## Zr₆Ru₂Li₃Zn (I4mm)
r2SCAN+SOC results
ΔHf: -0.11 eV/atom

## RhAlCl₆, 2D form
HSEsol results
ionisation energy: 8.15 eV

## LaIrSbO (100) surface (P4/nmm), 10.5 Å thick film
DFT-r2SCAN results
mean nearest-neighbour distance: 2.448 Å
slab thickness between the outermost nuclei: 9.103 Å
minimum nearest-neighbour distance: 2.337 Å

## ScHf3Al8 (P3m1), neutral Sc-on-Hf antisite (next to 12 Al, 3 Hf and 1 Sc), 36-atom cell
r2SCAN+SOC results
D(E) averaged from about 0.4 eV below to about 0.4 eV above EF: 0.402 states/eV per atom

## MnRu₄FeGa₂ (P4/mmm), Si_{Ga} (site 1 of 2), 1 in every 8 substituted
SevenNet-l3i5 (machine-learned potential) results
substitution energy: -0.86 eV

## Pb2HgS3 (C2/m)
DFT-HSE06 results
ΔHf: -0.41 eV/atom

## Ba₂Sr₆Ca (100) surface (C2/m), 6.2 Å thick film
r2SCAN+SOC results
work function: 2.46 eV

## Ag₄Sn₃Se₈ (R3̄m), Ag_{Sn}⁰, pure-element reservoirs, 30-atom supercell
DFT-r2SCAN results
ΔEf: 1.16 eV

## Pd3In2Sb (Cmcm)
DFT-HSE06 results
remark: doubtful: it includes the strain energy of another functional's geometry
ΔHf: -0.63 eV/atom

## Sn₄Ge₂STe₅ (P3m1)
rev-vdW-DF2 results
calculated max. energy gap near EF: 0.316 eV
calculated occupied-unoccupied gap: 0.316 eV

## Mg₂Pd (101) surface (I4/mcm), 10.5 Å thick film
MS-PBEl results
remark: doubtful: it includes the strain energy of another functional's geometry
surface energy γ: 1.11 J/m^2

## Au₄Cu₃ (100) surface (I4/mmm), 7.3 Å thick film
r2SCAN+SOC results
D(E) averaged from about 0.2 eV below to about 0.2 eV above EF: 0.301 states/eV per atom